Simulation summary

When a (010) slab of Pt5PdGe2Si (Amm2, orthorhombic) (22.8 Å thick film) is calculated with r2SCAN-L, the density of states within about 0.2 eV of the Fermi energy is 0.257 states/eV per atom.

We ran GGA-PBEsol on a (11-20) slab of Si4C3Sn (R3m, rhombohedral) (6.6 Å thick film) and found that its density of states within about 0.2 eV of the Fermi energy is 0.199 states/eV per atom.

When a (110) slab of ordered Hf0.8Ti0.2N (I4/m, tetragonal) (14.9 Å thick film) is calculated with GGA-PBEsol, the density of states within about 0.2 eV of the Fermi energy is 0.416 states/eV per atom.

We ran HSE06 on a (11-20) slab of BaAuSn (P-6m2, hexagonal) (4.9 Å thick film) (remark: doubtful) and found that its density of states within about 0.2 eV of the Fermi energy is 0.244 states/eV per atom.

When Pd7In3 (C2/m, monoclinic) is calculated with LDA, the density of states within about 0.2 eV of the Fermi energy is 0.300 states/eV per atom.

When a (100) slab of TiTa (P4/nmm, tetragonal) (14.7 Å thick film) is calculated with LDA, the density of states within about 0.2 eV of the Fermi energy is 1.614 states/eV per atom.

We ran LDA on a (100) slab of ordered Hf0.5Zr0.5NbSi (I4mm, tetragonal) (7.6 Å thick film) and found that its density of states within about 0.2 eV of the Fermi energy is 1.180 states/eV per atom.

We ran HSE06 on the (001) surface of ZrTiSb2 (P21) (11.0 Å film) and found that its density of states within about 0.2 eV of the Fermi energy is 0.386 states/eV per atom.